First-principles data

[DFT-r2SCAN] Au2Hf2O5 (No. 5): net magnetization = 0.00 μB/atom
[DFT-r2SCAN] O2SnSr (No. 129): cell volume per atom = 16.5 Å^3/atom